Calculated properties

r2SCAN predicts that IrRh2K3Se6 (C2/m) has a me*[100] of 0.33 m_0, an electron effective mass along b of 0.35 m_0 and an effective mass of electrons along the ab-plane normal of 0.62 m_0.

r2SCAN gives LaNd3Al4O12 (R32) a me* in the ab plane of 0.87 m_0 and an electron effective mass along c of 0.86 m_0.